Computed values

interstitial hydrogen near the interfaces of SiO<sub>2</sub> with the two polar faces of 4H-SiC (model 3), 5.0 Å into the amorphous SiO2 from interface 1, the Si face, (0001), of 4H-SiC against SiO2, bonded to 1 O at charge +1, bonded to 1 Si at charge -1; TASK (remark: one site in one model; a metastable level in HSE06; the same calculation in HSE06 missed its lab check); E<sub>t</sub> − E<sub>v</sub> (+1/0), 4H-SiC 1.98 eV; E<sub>t</sub> − E<sub>v</sub> (0/-1), 4H-SiC 1.30 eV
C dangling bond with three Si neighbors and an added Cl atom near the 4H-SiC(0001)/Al<sub>2</sub>O<sub>3</sub> interface, 1.1 Å into the 4H-SiC from interface 2, the C face, (000-1), of 4H-SiC against Al2O3; HISS (remark: one site in one model; a lower structure may be missing; the passivant also bonds to other atoms; the passivant doesn't stay bonded at the defect; the defect moves or rebonds away from this site; its depth differs with its charge; the same calculation in HSE06 missed its lab check); E<sub>t</sub> − E<sub>v</sub> (0/-1), 4H-SiC 0.79 eV